First-principles data

Formula & System & Theory & d_NN(Bi–S) at q = +7 [Å] & Magnitude of the Bi displacement from its lattice site for defect charge +7 [Å] & d_NN(Bi–S) at q = +5 [Å] & Magnitude of the Bi displacement from its lattice site for defect charge +5 [Å] & d_NN(Bi–S) at q = +3 [Å] & Magnitude of the Bi displacement from its lattice site for defect charge +3 [Å] \\
\hline
stibnite (antimony trisulfide) & Bi_{S}, substitutional on Wyckoff letter c (multiplicity 4), antimony coordination number 3, mean neighbour distance 2.75 Å & hybrid DFT (HSE06) & 2.49 & 0.60 & 2.53 & 1.67 & 2.56 & 1.75 \\